[GGA-PBE] magnesium metagermanate (space group C2/m), (001) face, 11.8 Å film: mean distance to the nearest neighbour = 1.885 Å, distance between the film's outermost nuclei = 10.32 Å, shortest distance between two atoms = 1.813 Å
[GGA-PBEsol] Hf2CO (space group R-3m), (10-10) surface, 3.7 Å film: surface energy = 2.62 J/m²
[optB88-vdW] GeSb2Se2Te2 (space group R3m) (remark: doubtful: the gap is so narrow that the bands may be crossed or inverted): computed smallest direct gap = 0.109 eV
[WC] MoFe2B4 (space group Immm) (remark: doubtful: it includes the strain energy of another functional's geometry): formation energy = -0.47 eV per atom
[rev-vdW-DF2] orthorhombic germanium(II) sulfide (space group Pnma), nanosheet, 3 layers: cleavage energy = 0.54 J/m²
[GGA-PBEsol] Mn2FeGe (space group Ama2): lattice constant a = 4.102 Å, lattice constant b = 8.794 Å, lattice constant c = 5.065 Å, density = 8.666 g/cm³, mean distance to the nearest neighbour = 2.466 Å, shortest distance between two atoms = 2.442 Å
[PET-OMat-S (machine-learned potential)] Li4Cl3Br (space group C2/m), (010) surface, 3.6 Å film: surface energy = 0.18 J/m²
[r²SCAN] K2SiF6, (110) film, about 12 Å thick: ionization potential = 8.79 eV